Computed values

With r2SCAN ΔSCF on r2SCAN+rVV10 geometries, we obtain for a C atom (in C2H5; bonded to 2 H and C, and to Ti of the surface) of the adsorbed product of the step ZnEt2 → ZnEt* + Et* on pristine rutile TiO₂(110) (at a coverage of 0.87/nm²) (remark: its lab check passed, but had no case like this; the product may have lower forms) a C 1s core-level binding energy (CLBE, from the surface's pre-adsorption vacuum level, aligned to one measured peak) of 288.70 eV.